1. Ba<sub>2</sub>RhPd(10-1) surface in Cm, monoclinic: r2SCAN meta-GGA surface energy γ 0.6 J m⁻²
2. pentavanadium trisilicide(211) surface in I4/mcm, tetragonal: r2SCAN meta-GGA surface energy γ 2.6 J m⁻²
3. Ti<sub>6</sub>NbV<sub>7</sub>S<sub>26</sub>(02-21) surface in P-3, trigonal: r2SCAN meta-GGA surface energy γ 0.4 J m⁻²
4. KNiVO<sub>4</sub>(0001) surface in R-3, rhombohedral: r²SCAN+U surface energy γ 0.2 J m⁻²
5. AgCd3Pd(PO4)3 in C2/c, (001) surface: r²SCAN+rVV10 surface energy γ 0.9 J m⁻²
6. cesium ditungstate(111) surface in P-1, triclinic: r2SCAN meta-GGA surface energy γ 0.2 J m⁻²
7. Ni<sub>6</sub>IrSb(211) surface in Fm-3m, cubic: r2SCAN meta-GGA surface energy γ 1.9 J m⁻²
8. MoReB2 in I41md, (105) surface: r2SCAN meta-GGA surface energy γ 2.3 J m⁻²
9. Cd<sub>2</sub>GeS<sub>4</sub>(103) surface in I-4, tetragonal: r2SCAN meta-GGA (remark: may be polar) surface energy γ 0.6 J m⁻²
10. Ca<sub>3</sub>ErSc<sub>7</sub>ThO<sub>16</sub>(010) surface in P2<sub>1</sub>, monoclinic: r2SCAN meta-GGA surface energy γ 1.1 J m⁻²
11. Y<sub>5</sub>SiSe<sub>4</sub>(103) surface in Immm, orthorhombic: r2SCAN meta-GGA surface energy γ 0.8 J m⁻²
12. Ru2O5 in C2/c, (310) surface: r2SCAN meta-GGA surface energy γ 1.2 J m⁻²
13. La<sub>2</sub>AcNi<sub>6</sub>B<sub>6</sub>C<sub>3</sub>(301) surface in Immm, orthorhombic, spin-restricted: r2SCAN meta-GGA surface energy γ 1.6 J m⁻²
14. Ca<sub>6</sub>IrGa<sub>2</sub>(10-10) surface in P-62m, hexagonal: r2SCAN meta-GGA surface energy γ 0.7 J m⁻²
15. Zr<sub>2</sub>MoC<sub>3</sub>(10-1) surface in C2/m, monoclinic: r2SCAN meta-GGA surface energy γ 1.4 J m⁻²
16. Na<sub>7</sub>GdBe<sub>8</sub>GaO<sub>4</sub>(AsO<sub>4</sub>)<sub>7</sub>(011) surface in C2, monoclinic: r2SCAN meta-GGA surface energy γ 0.8 J m⁻²
17. CuMg<sub>14</sub>AlO<sub>16</sub>(010) surface in Pmmm, orthorhombic: r2SCAN meta-GGA (remark: may be polar) surface energy γ 1.1 J m⁻²
18. PrPt2 in Fd-3m, (311) surface: r2SCAN meta-GGA surface energy γ 1.5 J m⁻²
19. Na<sub>3</sub>PtAg<sub>2</sub>Sn<sub>3</sub>(101) surface in Pnma, orthorhombic: r2SCAN meta-GGA surface energy γ 0.5 J m⁻²
20. ZrNbNi<sub>6</sub>(121) surface in Pmm2, orthorhombic, spin-restricted: DFT (PBEsol) surface energy γ 2.5 J m⁻²
21. In<sub>2</sub>SbTe(001) surface in P4/mmm, tetragonal: r²SCAN+rVV10 surface energy γ 0.4 J m⁻²
22. CaPtIn<sub>2</sub>(130) surface in Cmcm, orthorhombic: r2SCAN meta-GGA surface energy γ 0.9 J m⁻²
23. scheelite-type lead molybdenum oxide(101) surface: r2SCAN meta-GGA surface energy γ 0.3 J m⁻²
24. IrSbTe in P213, (110) surface: r²SCAN+rVV10 surface energy γ 1.6 J m⁻²